First-principles data

- rutile GeO$_2$ (P42/mnm) with Sn/(Sn+Ge) = 2.08% (7.5×10²⁰ cm⁻³), neutral dopants in a periodic supercell, undoped r2SCAN lattice parameters, without SOC: TASK on r2SCAN geometries (remark: not checked against measurements) dopant scattering potential for electrons (rms matrix element times cell volume, between states 0.62 Å⁻¹ apart and 1.07 eV from the band edge) 11 eV Å³
- GaAs (space group F-43m) doped with Tl to 1.4×10²¹ cm⁻³ (6.25% substitution of Ga), neutral dopants in a periodic supercell, undoped r2SCAN lattice parameters, without SOC: TASK on r2SCAN geometries (remark: not checked against measurements) dopant scattering potential for electrons (rms matrix element times cell volume, between states 1.11 Å⁻¹ apart and 0.41 eV from the band edge) 43 eV Å³